At the r2SCAN+rVV10 level, BaAl4Te7 (Pc) shows a stiffness matrix element C46 of -0.1 GPa.
At the DFT (r2SCAN) level, Ti3Ni4Si4 (Immm) shows a principal component of the electric field gradient at the nickel site of 1.40 ×10²¹ V/m², an EFG asymmetry (Ni) of 0.48, a magnitude of the Ni quadrupole coupling constant of 5.48 MHz and a frequency of the uppermost Ni NQR line of 2.84 MHz.
At the hybrid DFT (HSE06) level, TlFeNpO6 (P-31c) shows a computed minimum direct band gap of 2.53 eV.
At the DFT (r2SCAN) level, SrFeAl4 (Pmma) shows a density of states at the Fermi level of 0.31 per eV per atom.